formula & symmetry & case & functional & remark & result \\
\hline
triclinic SrSbS$_2$F & P$\bar{1}$ & F$_{\mathrm{S}}$, 2i Wyckoff site with reduced coordinates (0.22, 0.96, 0.19) & HSE & further charges may be stable & (1+/1-) CTL above the VBM 1.89 eV; (1+/1-) CTL below the CBM 0.17 eV \\
tetragonal Mg$_2$TeSe & I$\bar{4}$2d & (1 0 1) surface, top layer a half-occupied layer of Te, then Mg & r²SCAN+rVV10 & - & mean specific surface energy 0.63 J/m2; occupied surface-state level above the bulk VBM 0.40 eV; mean direction-averaged surface stress (tensile positive) 0.2 N/m \\
Cr$_x$Mn$_{1-x}$Au$_4$ (x = 0.5) & I4/m & statistically disordered mixed crystal & r²SCAN & - & mean first-shell distance R for Cr–Au pairs 2.88 Å; mean first-shell distance R for Mn–Au pairs 2.88 Å \\
diamond cubic Si & - & B$_{\mathrm{Si}}$–In$_{\mathrm{Si}}$ & HSE & another spin is within 0.1 eV & total magnetic moment in charge state 0 0 μB \\
Ba4Ti3O10 & Fmm2 & C on O's site, site 8d at 0.24 0 0.27 & r²SCAN with HSE06 band edges & further charges may be stable & unpaired-electron count n$_{unp}$ at a net charge of +4 0.00; unpaired-electron count n$_{unp}$ at a net charge of 0 2; unpaired-electron count n$_{unp}$ at a net charge of -1 1; unpaired-electron count n$_{unp}$ at a net charge of -2 0.00 \\
orthorhombic NpI$_3$ & Cmcm & (0 4 1) surface, top layer I, then I, I, Np and I & r²SCAN+rVV10 & - & on-site magnetic moment μ of the outermost Np atoms 3.87 μB \\
cubic Ga$_4$As$_3$P & P$\bar{4}$3m & V$_{\mathrm{P}}$, growth conditions giving the lowest defect formation energy & r²SCAN with HSE06 band edges & further charges may be stable & defect formation energy of the -3 charge state for E$_F$ at the valence band edge 6.58 eV \\
triclinic RbSbS$_2$ & P$\bar{1}$ & V$_{\mathrm{Rb}}^{0}$, Rb-rich chemical potentials, position 2i, (x, y, z) = (0.21, 0.89, 0.08) & r²SCAN+rVV10 & - & unrelaxed defect formation energy 4.08 eV; change in total magnetic moment 1 μB \\
tetragonal BeSiSb$_2$ & I$\bar{4}$2d & (0 0 1) surface, top layer a half-occupied layer of Sb, then BeSi & r²SCAN+rVV10 & - & specific surface energy 1.10 J/m2 \\
monoclinic InGaZnO$_4$ & P2/m & Si$_{\mathrm{Ga}}$–H$_{\mathrm{i}}$, long-range-ordered alloy & PBE0 & - & E$_b$ (Si$_{\mathrm{Ga}}^{1+}$ + H$_{\mathrm{i}}^{1+}$ -> (Si$_{\mathrm{Ga}}$–H$_{\mathrm{i}}$)$^{2+}$, > 0 is attractive) -0.14 eV \\
bixbyite In2O3 & Ia-3 & Sn on In's site next to Ti on In's site & PBE0 & - & E$_b$ (Sn$_{\mathrm{In}}^{1+}$ + Ti$_{\mathrm{In}}^{1+}$ -> (Sn$_{\mathrm{In}}$–Ti$_{\mathrm{In}}$)$^{2+}$, > 0 is attractive) -0.34 eV \\
monoclinic Ca$_5$Si$_2$N$_6$ & C2/m & S$_{\mathrm{N}}$, 4i Wyckoff site with reduced coordinates (0.36, 0, 0.07) & r²SCAN with HSE06 band edges & - & ZPL energy for hole capture by the -1 charge state 2.08 eV; reorganisation energy λ for hole capture by a centre of charge -1 1.09 eV; mean phonon energy of the q → q + 1 hole-capture transition with q = -1 54 meV; classical NMP hole-capture barrier (initial charge state -1) 0.23 eV; luminescence peak if a centre of charge -1 captures a hole radiatively 0.99 eV; emission linewidth at 300 K for hole capture by the -1 charge state 0.65 eV \\